Calculated properties

melt-quenched amorphous Ti-Zr-O (cation ratio Ti:Zr = 83:17) by r2SCAN+rVV10 (remark: a learned potential made the glass) -> density (d) 4.314 g/cm³, elastic modulus 131 GPa, average cation coordination 5.90, average bond length 1.984 Å, energy of formation ΔEf -3.36 eV atom⁻¹
melt-quenched amorphous SiBOx (Si:B = 67:33) by r2SCAN with HSE06's shift (remark: a learned potential made the glass) -> computed optical band gap (Tauc) 8.30 eV, n(633 nm) 1.458